Calculated properties

cubic SiTi (space group Fm-3m), -1% equibiaxial strain in (001); DFT (PBE); density of states at the Fermi level 0.275 states/eV per atom; mean Fermi velocity 3.157 10⁵ m/s; energy relative to the unstrained cell 3.706 meV/atom; mean in-plane stress, positive in tension -3.043 GPa